Simulation summary

[HSE06] Rb2AuCl in R-3m, neutral Cl vacancy, 28-atom cell, from the pure elements (remark: doubtful: it includes the strain energy of another functional's geometry): formation energy = 4.36 eV
[r2SCAN] Ag2Al intermetallic in P2/m: volume = 16.5 Å³/atom
[r2SCAN] francium rubidium tantalum telluride (FrRb2TaTe4) in I-42m, (001) surface, 9.2 Å film: ionization potential = 4.95 eV
[rVV10] GeSb4Se4 in P-3m1: shear modulus (Hill average) = 23.83 GPa, Young's modulus (Hill average) = 59.72 GPa, elastic constant C11 = 87.96 GPa, elastic constant C12 = 24.63 GPa, elastic constant C13 = 27.58 GPa
[HSE06] Ni3Cu3Sn2 intermetallic in Pmmm, neutral Ni-site vacancy (next to 6 Cu, 2 Ni and 4 Sn), 32-atom cell, from the pure elements (remark: doubtful: it includes the strain energy of another functional's geometry): formation energy = 0.68 eV
[r2SCAN] yttrium gallium selenide (Y2Ga2Se) in R-3m, (11-20) surface, 4.1 Å film: mean distance to the nearest neighbour = 2.688 Å, distance between the film's outermost nuclei = 2.313 Å, shortest distance between two atoms = 2.514 Å
[HSE06] Pt4Zn3Ga intermetallic in I4/mmm, (100) surface, 8.0 Å film (remark: doubtful: it includes the strain energy of another functional's geometry): surface energy = 1.62 J/m2
[r2SCAN] aluminum tantalum niobium oxide (Al2TaNbO8) in Cm, P dopant on an O site (site 6 of 8), 4.17% P: net spin moment of the cell = 1 μB, largest spin moment on one atom = 0.319 μB